{"formula": "solid Zr(C6H6NO)2(OiPr)2 (C6H6NO has SMILES Cc1cccc([O-])n1)", "case": "hypothetical molecular crystal isostructural with its titanium counterpart, space group P21/c, 8 formula units per primitive cell", "xc": "r²SCAN-D4//rev-vdW-DF2", "remark": "the same calculation in rev-vdW-DF2 missed its lab check on differences between like compounds", "E_sub (no ZPE or thermal corrections) [kJ mol⁻¹]": 121.4, "enthalpy of sublimation at 298 K, estimated as the static sublimation energy minus 2RT [kJ mol⁻¹]": 116.4, "D4 dispersion correction to the static sublimation energy [kJ mol⁻¹]": 77.2}
{"formula": "solid Al(C13H25N2)(Me)2 (C13H25N2 has SMILES CC(=CC(C)=NC(C)(C)C)[N-]C(C)(C)C)", "case": "molecular crystal, space group Fdd2, 2 formula units per primitive cell", "xc": "PBE0-D4//rev-vdW-DF2", "remark": "the same calculation in rev-vdW-DF2 missed its lab check on differences between like compounds", "E_sub (no ZPE or thermal corrections) [kJ mol⁻¹]": 96.9, "enthalpy of sublimation at 298 K, estimated as the static sublimation energy minus 2RT [kJ mol⁻¹]": 92.0, "D4 dispersion correction to the static sublimation energy [kJ mol⁻¹]": 106.6}